At the HSE06 level, the (001) surface of rock-salt KCl [Fm-3m] (12.5 Å film) shows an ionisation energy of 7.22 eV. When KCl (Fm-3m) is measured, the ionisation energy is 8.72 eV (photoelectric threshold).
According to GGA-PBE, the GeSi3 (11-20) surface [P3m1] (slab thickness 7.7 Å, H-passivated) has an ionisation energy of 4.81 eV.
At the RPBE level, the (11-20) surface of Zn3SeTe2 [P3m1] (4.2 Å film) shows an ionisation energy of 5.33 eV.
At the PW91 level, a two-dimensional (2D) nanosheet of Sb2Se2Te (in-plane strain εxx = εyy = -1.6%) (remark: doubtful) shows an ionisation energy of 5.04 eV.